CoAu₂CuSn₂ (Immm) was studied in PET-OMat-S (machine-learned potential) (remark: not the ground state), where its K0 equals 95 GPa.